Simulation summary

## zinc-blende-type GaN alloyed with Y at a cation fraction of 50%, fully relaxed Ga₂₄Y₂₄N₄₈ supercell, one special quasi-random structure
r²SCAN+rVV10 results
remark: not checked against measurements
lattice constant a: 4.864 Å

## magnesium- and tantalum-codoped wurtzite AlN, with 16.7% and 8.33% of cation sites occupied, respectively, (0001)-oriented film at -3% epitaxial strain, biaxial, one Al₃₆Mg₈Ta₄N₄₈ special quasirandom structure, uniform switching through the hexagonal layered (h-BN-type) phase
HSE06 on r²SCAN+rVV10 geometries results
remark: not checked against measurements
transition-state energy for polarization switching, relative to the initial polar state: 561.4 meV per formula unit

## the reaction CCHCHO* → CCHCO* + H* on Ru(0001)
harmonic transition-state theory on RPBE//rev-vdW-DF2 results
log10 of the rate constant of the forward reaction in s⁻¹ at 200 °C: 8.9
log10 of the rate constant of the forward reaction in s⁻¹ at 300 °C: 9.6
log10 of the rate constant of the forward reaction in s⁻¹ at 400 °C: 10.1
log10 of the reverse rate constant in s⁻¹ at 300 °C, per site at unit coverages: 8.4

## breaking of the Si-N bond in a cluster model of SiCN, Si(CH₃)(OH)₂-NHSiH₃, on reaction with OH⁻ in the aqueous phase, extra explicit waters: 3, etchant: 1 M, mechanism: associative
ωB97M-V/C-PCM//B3LYP-D4 results
remark: this method missed its lab check
ΔG of the reactant complex vs. separated reactants (25 °C): 5.5 kJ/mol
G_rel of the 1st TS (forming Si–O bond, 25 °C, zero at separated reactants): 52.9 kJ/mol
G(adduct intermediate) − G(separated reactants) at 25 °C: 36.5 kJ/mol
ΔG(TS2, Si–N cleavage + H transfer) vs. separated reactants at 25 °C: 67.7 kJ/mol
product-complex free energy at 25 °C, referenced to the free reactants: -31.3 kJ/mol